Relaxed structures from a DFT study of Cr at the Σ11 (113)[1-10] symmetric tilt grain boundary in fcc Cu

They can include metastable forms and reference structures, such as a clean host or a free molecule. Learned potentials proposed many of the starting structures, and made any amorphous part.

A slab (CrCu175, net moment 3.9 μB), relaxed in r2SCAN with the first 24 atoms held:
176
Lattice="5.0567 -8.3857 0 5.0567 8.3857 0 0 0 35.59" pbc="T T F"
Cu 3.157 -3.975 16.061
Cu 5.686 -3.975 16.061
Cu 1.893 0.218 16.061
Cu 4.422 0.218 16.061
Cu 6.95 0.218 16.061
Cu 9.479 0.218 16.061
Cu 3.157 4.411 16.061
Cu 5.686 4.411 16.061
Cu 5.686 -6.247 17.254
Cu 1.893 -2.054 17.254
Cu 4.422 -2.054 17.254
Cu 6.95 -2.054 17.254
Cu 3.158 2.139 17.254
Cu 5.686 2.139 17.254
Cu 8.214 2.139 17.254
Cu 4.422 6.332 17.254
Cu 3.157 -3.977 18.452
Cu 5.686 -3.977 18.452
Cu 1.893 0.216 18.452
Cu 4.422 0.216 18.452
Cu 6.95 0.216 18.452
Cu 9.479 0.216 18.452
Cu 3.157 4.409 18.452
Cu 5.686 4.409 18.452
Cu 4.448 -4.374 6.504
Cu 6.976 -4.374 6.503
Cu 0.655 -0.181 6.504
Cu 3.183 -0.181 6.504
Cu 5.712 -0.181 6.504
Cu 8.24 -0.18 6.504
Cu 4.448 4.012 6.504
Cu 6.976 4.012 6.505
Cu 4.448 -6.66 7.429
Cu 3.184 -2.468 7.429
Cu 5.712 -2.468 7.428
Cu 8.24 -2.468 7.429
Cu 1.92 1.725 7.428
Cu 4.448 1.725 7.429
Cu 6.976 1.726 7.429
Cu 5.712 5.918 7.429
Cu 3.182 -4.779 8.557
Cu 5.71 -4.779 8.557
Cu 1.917 -0.586 8.557
Cu 4.446 -0.586 8.557
Cu 6.974 -0.586 8.557
Cu 9.502 -0.587 8.558
Cu 3.182 3.606 8.557
Cu 5.71 3.606 8.558
Cu 5.707 -7.047 9.621
Cu 1.914 -2.854 9.622
Cu 4.443 -2.854 9.622
Cu 6.971 -2.854 9.622
Cu 3.178 1.339 9.622
Cu 5.707 1.339 9.622
Cu 8.235 1.339 9.622
Cu 4.442 5.531 9.622
Cu 4.44 -5.137 10.708
Cu 6.968 -5.137 10.707
Cu 0.647 -0.944 10.708
Cu 3.175 -0.944 10.708
Cu 5.703 -0.944 10.708
Cu 8.232 -0.944 10.708
Cu 4.439 3.249 10.708
Cu 6.968 3.249 10.708
Cu 3.17 -3.227 11.781
Cu 5.698 -3.227 11.781
Cu 1.906 0.967 11.781
Cu 4.434 0.966 11.78
Cu 6.962 0.966 11.781
Cu 9.491 0.967 11.78
Cu 3.17 5.159 11.781
Cu 5.698 5.159 11.781
Cu 5.695 -5.516 12.869
Cu 1.902 -1.324 12.869
Cu 4.43 -1.324 12.869
Cu 6.958 -1.324 12.869
Cu 3.166 2.87 12.869
Cu 5.694 2.869 12.87
Cu 8.223 2.869 12.87
Cu 4.43 7.062 12.869
Cu 4.427 -3.605 13.928
Cu 6.955 -3.606 13.928
Cu 0.634 0.587 13.927
Cu 3.162 0.587 13.928
Cu 5.69 0.587 13.927
Cu 8.219 0.587 13.927
Cu 4.427 4.78 13.928
Cu 6.955 4.78 13.927
Cu 4.425 -5.893 15.045
Cu 3.161 -1.7 15.045
Cu 5.689 -1.7 15.045
Cu 8.218 -1.7 15.046
Cu 1.896 2.492 15.045
Cu 4.425 2.493 15.046
Cu 6.953 2.493 15.046
Cu 5.689 6.686 15.045
Cu 4.426 -5.894 19.461
Cu 3.16 -1.702 19.46
Cu 5.689 -1.702 19.463
Cu 8.216 -1.702 19.462
Cu 1.896 2.491 19.463
Cu 4.424 2.492 19.462
Cu 6.953 2.492 19.46
Cu 5.688 6.684 19.46
Cu 4.429 -3.604 20.589
Cu 6.956 -3.606 20.591
Cu 0.635 0.587 20.586
Cu 3.164 0.587 20.586
Cu 5.695 0.587 20.583
Cu 8.219 0.587 20.583
Cu 4.427 4.781 20.589
Cu 6.957 4.78 20.588
Cu 5.696 -5.516 21.64
Cu 1.902 -1.324 21.632
Cu 4.432 -1.325 21.635
Cu 6.959 -1.325 21.639
Cu 3.167 2.87 21.639
Cu 5.696 2.869 21.633
Cu 8.224 2.869 21.633
Cu 4.43 7.06 21.636
Cu 3.169 -3.226 22.735
Cu 5.699 -3.226 22.741
Cu 1.906 0.969 22.728
Cu 4.441 0.964 22.724
Cu 6.963 0.963 22.734
Cu 9.484 0.964 22.726
Cu 3.169 5.159 22.741
Cu 5.698 5.16 22.735
Cu 4.433 -5.132 23.797
Cu 6.966 -5.136 23.812
Cu 0.648 -0.942 23.794
Cu 3.172 -0.942 23.794
Cu 5.7 -0.94 23.806
Cu 8.232 -0.94 23.805
Cu 6.966 3.245 23.794
Cu 4.443 3.253 23.797
Cu 5.692 -7.048 24.869
Cu 1.913 -2.867 24.888
Cu 4.434 -2.838 24.892
Cu 6.97 -2.842 24.896
Cu 3.193 1.336 24.869
Cu 5.709 1.34 24.89
Cu 8.23 1.341 24.89
Cu 4.45 5.549 24.892
Cu 3.176 -4.769 25.966
Cu 5.692 -4.739 25.959
Cu 1.918 -0.606 25.959
Cu 4.437 -0.568 25.979
Cu 6.973 -0.571 25.974
Cu 9.51 -0.567 25.979
Cu 3.198 3.646 25.958
Cu 5.714 3.616 25.965
Cu 6.978 1.688 27.044
Cu 4.422 -6.696 27.055
Cu 3.187 -2.511 27.051
Cu 5.714 -2.493 27.051
Cu 8.238 -2.493 27.051
Cr 1.921 1.705 27.072
Cu 4.477 1.689 27.055
Cu 5.71 5.874 27.05
Cu 4.453 -4.403 28.162
Cu 6.979 -4.354 28.218
Cu 0.645 -0.221 28.202
Cu 3.199 -0.221 28.203
Cu 5.715 -0.197 28.178
Cu 8.243 -0.197 28.178
Cu 4.448 3.982 28.161
Cu 6.979 3.99 28.168
Cu 1.921 -2.123 29.108
Cu 4.461 -2.131 29.113
Cu 6.978 -2.072 29.119
Cu 5.728 2.087 29.11
Cu 8.231 2.087 29.11
Cu 4.438 6.253 29.113
Cu 5.7 -6.291 29.162
Cu 3.203 2.095 29.162

A slab (CrCu175, net moment 4.4 μB), relaxed in r2SCAN with the first 24 atoms held:
176
Lattice="5.0567 -8.3857 0 5.0567 8.3857 0 0 0 35.59" pbc="T T F"
Cu 3.157 -3.975 16.061
Cu 5.686 -3.975 16.061
Cu 1.893 0.218 16.061
Cu 4.422 0.218 16.061
Cu 6.95 0.218 16.061
Cu 9.479 0.218 16.061
Cu 3.157 4.411 16.061
Cu 5.686 4.411 16.061
Cu 5.686 -6.247 17.254
Cu 1.893 -2.054 17.254
Cu 4.422 -2.054 17.254
Cu 6.95 -2.054 17.254
Cu 3.158 2.139 17.254
Cu 5.686 2.139 17.254
Cu 8.214 2.139 17.254
Cu 4.422 6.332 17.254
Cu 3.157 -3.977 18.452
Cu 5.686 -3.977 18.452
Cu 1.893 0.216 18.452
Cu 4.422 0.216 18.452
Cu 6.95 0.216 18.452
Cu 9.479 0.216 18.452
Cu 3.157 4.409 18.452
Cu 5.686 4.409 18.452
Cu 4.448 -4.371 6.507
Cu 6.976 -4.371 6.507
Cu 0.655 -0.178 6.507
Cu 3.184 -0.178 6.507
Cu 5.712 -0.178 6.507
Cu 8.24 -0.178 6.507
Cu 4.448 4.015 6.507
Cu 6.976 4.015 6.507
Cu 4.448 -6.658 7.431
Cu 3.184 -2.465 7.431
Cu 5.712 -2.465 7.431
Cu 8.24 -2.465 7.431
Cu 1.92 1.728 7.431
Cu 4.448 1.728 7.431
Cu 6.976 1.728 7.431
Cu 5.712 5.921 7.431
Cu 3.182 -4.777 8.56
Cu 5.71 -4.777 8.56
Cu 1.918 -0.584 8.56
Cu 4.446 -0.584 8.56
Cu 6.974 -0.584 8.56
Cu 9.502 -0.584 8.56
Cu 3.182 3.609 8.56
Cu 5.71 3.609 8.56
Cu 5.707 -7.045 9.624
Cu 1.915 -2.852 9.624
Cu 4.443 -2.852 9.624
Cu 6.971 -2.852 9.624
Cu 3.179 1.341 9.624
Cu 5.707 1.341 9.624
Cu 8.236 1.341 9.624
Cu 4.443 5.534 9.624
Cu 4.439 -5.135 10.71
Cu 6.968 -5.135 10.71
Cu 0.647 -0.942 10.709
Cu 3.175 -0.942 10.71
Cu 5.704 -0.942 10.71
Cu 8.232 -0.942 10.71
Cu 4.439 3.251 10.71
Cu 6.968 3.251 10.71
Cu 3.17 -3.225 11.782
Cu 5.698 -3.225 11.782
Cu 1.906 0.968 11.782
Cu 4.434 0.968 11.782
Cu 6.963 0.968 11.782
Cu 9.491 0.968 11.782
Cu 3.17 5.161 11.782
Cu 5.698 5.161 11.782
Cu 5.695 -5.515 12.871
Cu 1.902 -1.323 12.87
Cu 4.43 -1.323 12.87
Cu 6.959 -1.323 12.871
Cu 3.166 2.87 12.871
Cu 5.695 2.87 12.871
Cu 8.223 2.87 12.871
Cu 4.43 7.063 12.87
Cu 4.427 -3.605 13.928
Cu 6.955 -3.605 13.928
Cu 0.634 0.588 13.928
Cu 3.163 0.588 13.928
Cu 5.691 0.588 13.928
Cu 8.219 0.588 13.928
Cu 4.427 4.781 13.928
Cu 6.955 4.781 13.928
Cu 4.425 -5.893 15.046
Cu 3.161 -1.7 15.046
Cu 5.689 -1.7 15.046
Cu 8.218 -1.7 15.046
Cu 1.897 2.493 15.046
Cu 4.425 2.493 15.046
Cu 6.953 2.493 15.046
Cu 5.689 6.686 15.046
Cu 4.425 -5.894 19.461
Cu 3.16 -1.702 19.46
Cu 5.689 -1.702 19.46
Cu 8.217 -1.702 19.46
Cu 1.896 2.491 19.462
Cu 4.424 2.491 19.462
Cu 6.953 2.491 19.46
Cu 5.689 6.684 19.461
Cu 4.43 -3.605 20.587
Cu 6.957 -3.605 20.587
Cu 0.636 0.588 20.588
Cu 3.164 0.588 20.588
Cu 5.693 0.587 20.587
Cu 8.221 0.588 20.587
Cu 4.428 4.78 20.587
Cu 6.957 4.78 20.588
Cu 5.697 -5.516 21.637
Cu 1.903 -1.325 21.634
Cu 4.432 -1.324 21.632
Cu 6.96 -1.325 21.632
Cu 3.166 2.87 21.637
Cu 5.695 2.868 21.633
Cu 8.225 2.868 21.633
Cu 4.431 7.061 21.632
Cu 3.173 -3.228 22.733
Cu 5.7 -3.226 22.736
Cu 1.906 0.969 22.736
Cu 4.434 0.967 22.735
Cu 6.963 0.965 22.733
Cu 9.492 0.966 22.735
Cu 3.169 5.161 22.736
Cu 5.697 5.158 22.733
Cu 4.442 -5.134 23.799
Cu 6.967 -5.128 23.807
Cu 0.645 -0.942 23.792
Cu 3.176 -0.942 23.792
Cu 5.704 -0.944 23.796
Cu 8.23 -0.943 23.796
Cu 6.967 3.248 23.791
Cu 4.435 3.251 23.799
Cu 5.712 -7.036 24.89
Cu 1.914 -2.854 24.879
Cu 4.446 -2.851 24.887
Cu 6.972 -2.85 24.899
Cu 3.173 1.349 24.89
Cu 5.706 1.342 24.885
Cu 8.237 1.342 24.885
Cu 4.44 5.534 24.888
Cu 1.918 -0.579 25.948
Cu 4.44 -0.566 25.949
Cu 9.51 -0.565 25.949
Cu 3.182 -4.766 25.951
Cu 5.717 -4.757 25.988
Cu 6.975 -0.565 25.961
Cu 3.177 3.628 25.988
Cu 5.712 3.619 25.951
Cu 4.458 -6.684 27.033
Cu 3.184 -2.508 27.03
Cu 5.71 -2.473 27.04
Cu 8.243 -2.474 27.041
Cu 4.44 1.701 27.033
Cu 6.977 1.705 27.03
Cu 5.713 5.877 27.03
Cu 1.92 1.682 27.057
Cu 0.664 -0.234 28.139
Cu 3.18 -0.234 28.137
Cu 5.686 -0.155 28.139
Cu 8.272 -0.155 28.139
Cu 6.98 3.995 28.15
Cu 4.407 -4.409 28.161
Cu 4.496 3.976 28.161
Cr 6.98 -4.335 28.389
Cu 5.673 -6.39 29.128
Cu 1.922 -2.125 29.092
Cu 4.476 -2.122 29.09
Cu 6.979 -1.921 29.132
Cu 3.229 1.994 29.128
Cu 5.731 2.091 29.102
Cu 8.227 2.092 29.103
Cu 4.425 6.263 29.09

A slab (CrCu175, net moment 4.6 μB), relaxed in r2SCAN with the first 24 atoms held:
176
Lattice="5.0567 -8.3857 0 5.0567 8.3857 0 0 0 35.59" pbc="T T F"
Cu 3.157 -3.975 16.061
Cu 5.686 -3.975 16.061
Cu 1.893 0.218 16.061
Cu 4.422 0.218 16.061
Cu 6.95 0.218 16.061
Cu 9.479 0.218 16.061
Cu 3.157 4.411 16.061
Cu 5.686 4.411 16.061
Cu 5.686 -6.247 17.254
Cu 1.893 -2.054 17.254
Cu 4.422 -2.054 17.254
Cu 6.95 -2.054 17.254
Cu 3.158 2.139 17.254
Cu 5.686 2.139 17.254
Cu 8.214 2.139 17.254
Cu 4.422 6.332 17.254
Cu 3.157 -3.977 18.452
Cu 5.686 -3.977 18.452
Cu 1.893 0.216 18.452
Cu 4.422 0.216 18.452
Cu 6.95 0.216 18.452
Cu 9.479 0.216 18.452
Cu 3.157 4.409 18.452
Cu 5.686 4.409 18.452
Cu 4.448 -4.37 6.507
Cu 6.976 -4.37 6.507
Cu 0.655 -0.178 6.507
Cu 3.184 -0.178 6.507
Cu 5.712 -0.178 6.507
Cu 8.24 -0.177 6.507
Cu 4.448 4.015 6.507
Cu 6.976 4.015 6.507
Cu 4.448 -6.657 7.431
Cu 3.184 -2.465 7.431
Cu 5.712 -2.465 7.431
Cu 8.241 -2.465 7.431
Cu 1.92 1.728 7.431
Cu 4.448 1.728 7.431
Cu 6.976 1.728 7.431
Cu 5.712 5.921 7.431
Cu 3.182 -4.777 8.559
Cu 5.71 -4.776 8.56
Cu 1.918 -0.584 8.56
Cu 4.446 -0.584 8.56
Cu 6.974 -0.584 8.56
Cu 9.503 -0.584 8.56
Cu 3.182 3.609 8.56
Cu 5.71 3.609 8.559
Cu 5.707 -7.044 9.624
Cu 1.915 -2.852 9.624
Cu 4.443 -2.851 9.624
Cu 6.971 -2.851 9.624
Cu 3.179 1.341 9.624
Cu 5.707 1.341 9.624
Cu 8.236 1.341 9.624
Cu 4.443 5.534 9.624
Cu 4.439 -5.135 10.71
Cu 6.968 -5.135 10.71
Cu 0.647 -0.942 10.71
Cu 3.175 -0.942 10.71
Cu 5.704 -0.942 10.71
Cu 8.232 -0.942 10.71
Cu 4.439 3.251 10.709
Cu 6.968 3.251 10.709
Cu 3.17 -3.225 11.782
Cu 5.699 -3.225 11.782
Cu 1.906 0.968 11.782
Cu 4.434 0.968 11.782
Cu 6.963 0.968 11.782
Cu 9.491 0.968 11.782
Cu 3.17 5.161 11.782
Cu 5.699 5.161 11.782
Cu 5.695 -5.515 12.87
Cu 1.902 -1.322 12.871
Cu 4.43 -1.322 12.87
Cu 6.959 -1.322 12.87
Cu 3.166 2.87 12.871
Cu 5.695 2.871 12.87
Cu 8.223 2.87 12.871
Cu 4.43 7.063 12.871
Cu 4.427 -3.605 13.928
Cu 6.955 -3.605 13.928
Cu 0.634 0.588 13.928
Cu 3.163 0.588 13.928
Cu 5.691 0.588 13.928
Cu 8.219 0.588 13.928
Cu 4.427 4.781 13.928
Cu 6.955 4.781 13.928
Cu 4.425 -5.893 15.046
Cu 3.161 -1.7 15.046
Cu 5.689 -1.7 15.046
Cu 8.218 -1.7 15.046
Cu 1.897 2.493 15.046
Cu 4.425 2.493 15.046
Cu 6.953 2.493 15.046
Cu 5.689 6.686 15.046
Cu 4.425 -5.895 19.461
Cu 3.161 -1.701 19.461
Cu 5.689 -1.702 19.46
Cu 8.218 -1.702 19.461
Cu 1.896 2.491 19.461
Cu 4.424 2.491 19.462
Cu 6.954 2.491 19.461
Cu 5.689 6.684 19.461
Cu 4.429 -3.606 20.586
Cu 6.957 -3.606 20.587
Cu 0.636 0.588 20.589
Cu 3.163 0.587 20.587
Cu 5.693 0.587 20.586
Cu 8.223 0.587 20.587
Cu 4.428 4.78 20.587
Cu 6.957 4.78 20.587
Cu 5.696 -5.517 21.635
Cu 1.904 -1.324 21.635
Cu 4.432 -1.325 21.633
Cu 6.96 -1.325 21.634
Cu 3.165 2.869 21.636
Cu 5.696 2.868 21.633
Cu 8.226 2.868 21.635
Cu 4.431 7.061 21.635
Cu 3.173 -3.227 22.733
Cu 5.699 -3.227 22.734
Cu 1.905 0.967 22.738
Cu 4.434 0.966 22.731
Cu 6.964 0.966 22.731
Cu 9.492 0.967 22.738
Cu 3.169 5.159 22.734
Cu 5.699 5.159 22.733
Cu 4.441 -5.134 23.803
Cu 6.965 -5.133 23.803
Cu 0.646 -0.941 23.797
Cu 3.178 -0.942 23.796
Cu 5.703 -0.943 23.798
Cu 8.228 -0.942 23.797
Cu 4.438 3.25 23.796
Cu 6.969 3.25 23.795
Cu 5.707 -7.038 24.897
Cu 1.918 -2.851 24.882
Cu 4.446 -2.851 24.89
Cu 6.97 -2.851 24.89
Cu 3.178 1.345 24.888
Cu 5.708 1.338 24.876
Cu 8.237 1.345 24.888
Cu 4.44 5.535 24.882
Cu 3.185 -4.761 25.964
Cu 5.711 -4.766 25.979
Cu 1.926 -0.565 25.951
Cu 4.448 -0.57 25.968
Cu 6.975 -0.57 25.968
Cu 9.497 -0.564 25.952
Cu 3.181 3.624 25.965
Cu 5.711 3.621 25.953
Cu 3.185 -2.483 27.031
Cu 5.714 -2.496 27.039
Cu 8.243 -2.483 27.032
Cu 4.454 1.699 27.018
Cu 6.974 1.699 27.018
Cu 5.714 5.886 27.015
Cu 4.456 -6.681 27.064
Cu 1.914 1.705 27.063
Cu 0.659 -0.227 28.1
Cu 4.458 4.029 28.147
Cu 6.972 4.029 28.146
Cu 4.447 -4.381 28.166
Cu 6.983 -4.381 28.166
Cu 3.179 -0.165 28.179
Cu 5.716 -0.179 28.162
Cu 8.253 -0.165 28.18
Cu 1.922 -2.083 29.086
Cu 4.45 -2.087 29.086
Cu 6.982 -2.088 29.086
Cu 3.258 2.129 29.084
Cu 5.715 2.117 29.077
Cu 8.172 2.129 29.085
Cu 4.454 6.303 29.086
Cr 5.715 -6.376 29.373
